1. wurtzite GaN, Ga-site Ni, charge 0, spin 3/2, about C3v symmetry, nucleus: Ga with 4 N at 1.95 Å, 5.51 Å from the atom with the most spin, mean of 3 alike: DD-PBE0 on HSE06 geometries ⁶⁹Ga quadrupole coupling constant 2.06 MHz, Voronoi spin population of the atom 0.000 electrons
2. β-Ga2O3 [C2/m], interstitial O next to interstitial O, charge -1, spin 1/2, about Ci symmetry, nucleus: Ga with 6 O at 1.93 to 2.13 Å, 2.6 Å from the atom with the most spin, mean of 2 alike: PBEsol on HSE06 geometries (remark: this charge is never the stable one) ⁶⁹Ga quadrupole coupling constant 14.0 MHz, Voronoi spin population of the atom -0.001 electrons
3. InGaZnO4 [#10], W–vacancy defect pair (W_In–V_In), Ga and Zn ordered in rows, charge +2, spin 1, on the In site with 6 O at a mean 2.19 Å and the In site with 6 O at a mean 2.19 Å, about C2 symmetry, nucleus: Ga with 5 O at 1.87 to 2.21 Å, 3.83 Å from the atom with the most spin, mean of 2 alike: r2SCAN on HSE06 geometries ⁶⁹Ga quadrupole coupling constant 10.3 MHz, Voronoi spin population of the atom -0.001 electrons